Simulation summary

1. Ba3Au2Zn (space group P4/mmm): DFT-r2SCAN V/N 32.5 Å^3/atom
2. Zr2Sc7 (space group #162): DFT-r2SCAN V/N 24.4 Å^3/atom
3. IrNi2Co7 (space group #12): DFT-r2SCAN Co 3d partial density of states at the Fermi level per eV per Co atom 0.91, Ni 3d partial density of states at the Fermi level per eV per Ni atom 0.88, Ir 5d partial density of states at the Fermi level per eV per Ir atom 0.71
4. As2Te5 (space group #12): r2SCAN+rVV10 incompressibility 25 GPa